Within DFT (r2SCAN), Ba4MgIr3O12 (barium magnesium iridium oxide) (R-3m, rhombohedral) is found to have a computed bandgap of 0.0 eV.
Within DFT (r2SCAN), BaCu4F12 (barium copper fluoride) (Im-3m, cubic) is found to have a computed bandgap of 0.0 eV.
Within DFT (r2SCAN), Cu2AuZn intermetallic (Pmm2, orthorhombic) is found to have a computed bandgap of 0.0 eV.
Rb2CePmSe4 (rubidium cerium promethium selenide) (P2/m, monoclinic) was studied in r2SCAN+rVV10 (remark: 4f levels left out), where its computed bandgap equals 0.9 eV.
Within hybrid DFT (HSE06), La3RhO7 (Cmcm) is found to have a computed bandgap of 1.0 eV.
ordered YAs0.5P0.5 (P4/mmm, tetragonal) was studied in hybrid DFT (HSE06), where its computed bandgap equals 0.0 eV.
ZrSnO4 (zirconium tin oxide) (I41/a, tetragonal) was studied in hybrid DFT (HSE06), where its computed bandgap equals 5.0 eV.
C22H28Cd2Cl2N4O6 (P-1) was studied in hybrid DFT (HSE06), where its computed bandgap equals 4.6 eV.
silver copper selenide (AgCuSe) (Cm, monoclinic) was studied in hybrid DFT (HSE06), where its computed bandgap equals 1.1 eV.
Within hybrid DFT (HSE06), AsMoO5 (P4/n, tetragonal) is found to have a computed bandgap of 2.8 eV.
Within hybrid DFT (HSE06), Bi2Cu2HfO4Se2 (I4/mmm, tetragonal) is found to have a computed bandgap of 1.2 eV.
CSeTe2Y4 (P2/m, monoclinic) was studied in DFT (r2SCAN), where its computed bandgap equals 0.0 eV.
Within hybrid DFT (HSE06), RbMoCl6 (rubidium molybdenum chloride) (C2/c, monoclinic) is found to have a computed bandgap of 1.2 eV.
Within r2SCAN+U, GeNaO5W (C2/c, monoclinic) is found to have a computed bandgap of 1.2 eV.
ordered Cs1.5K0.5MoS4 (P-3m1, trigonal) was studied in hybrid DFT (HSE06), where its computed bandgap equals 2.6 eV.
CoIrSi (Pnma) was studied in hybrid DFT (HSE06), where its computed bandgap equals 0.0 eV.